formula & symmetry & functional & compression modulus [GPa] \\
\hline
Ag$_5$SbTe$_4$ & C2/m & r2SCAN+rVV10 & 52 \\
CuC5N2H5I & P-1 & r2SCAN+rVV10 & 21 \\
BiO$_4$Pt$_2$ & I4$_1$/a & r2SCAN & 166 \\
Sc2TaC2 & C2/c & r2SCAN & 149 \\
CaAs2 & Pnma & r2SCAN & 49 \\
Al$_3$Ni$_4$Ta & R$\bar{3}$m & r2SCAN & 188 \\
Ba$_2$Sn$_2$Zn & C2/m & r2SCAN & 34 \\
Ir$_3$MnZr$_2$ & R$\bar{3}$m & r2SCAN & 220 \\
YMnO3 & P21/m & r2SCAN+U & 126 \\
C$_4$H$_8$ClLiO$_2$ & P2$_1$2$_1$2$_1$ & r2SCAN+rVV10 & 14 \\
Ba$_2$CuRh & P6$_3$/mmc & r2SCAN+rVV10 & 23 \\
NaHg & Cmcm & r2SCAN & 21 \\
KSbO3 & R-3 & r2SCAN & 77 \\
Sc3Zr3TiN8 & R-3m & r2SCAN & 218 \\
Ag$_3$Al$_8$Y$_3$ & Immm & r2SCAN & 88 \\
AgPt$_4$Sr & F$\bar{4}$3m & r2SCAN & 153 \\